amorphous-state AlF3, reaction Al(py)2* + 3 F* → Al vacancy + AlF3(py)2(g) (py = pyridine) at a top Al atom (originally bonded to 5 F), 1.39 nm² cell
functional: r2SCAN+rVV10
remark: not checked against measurements; a state may be metastable; one site of one small amorphous model
etch product desorption energy: 4.48 eV